{"compound": "uncovered, distorted (100) face of TaN in its cubic phase", "system": "surface Ta atom (bonded to 5 N, and to Cl and Zr of the adsorbate; 0.5 Å below the adsorbate-free surface's top heavy atom; one of 2 alike) beside intact adsorbed ZrCl4, 0.65 nm⁻² coverage", "method": "r2SCAN ΔSCF on r2SCAN+rVV10 geometries", "remark": "its lab check passed, but had no case like this; the thin slab distorts; the surface is metastable, as it has a lower form; the slab is probably too thin, so it may be 0.4 eV off", "Ta 4f7/2 binding energy shift relative to the substrate peak [eV]": -0.20, "initial-state contribution to the Ta 4f7/2 core-level shift relative to the substrate peak [eV]": -0.31, "relaxation contribution to the Ta 4f7/2 chemical shift with respect to the substrate peak [eV]": 0.11}